Computed values

At the vdW-DF-cx level, LiCrCoIO6 in R3, #146 (remark: doubtful: it includes the strain energy of another functional's geometry) shows an energy of mixing ΔE_mix (reference states: LiCo2IO6 and LiCr2IO6, both in space group R3) of 9.111 meV per atom.